DFT results

* (101)-oriented orthorhombic ZrBi2 surface (space group Pnma): r2SCAN E_vac − EF 3.94 eV
* (001)-oriented tetragonal K3Cr2V2F13 surface (space group I4/mmm): r2SCAN E_vac − EF 7.63 eV
* (110)-oriented tetragonal W3Al surface (space group P4/mmm): r2SCAN E_vac − EF 5.00 eV
* (100)-oriented tetragonal CuMnSe2 surface (space group I-42d): r2SCAN E_vac − EF 5.83 eV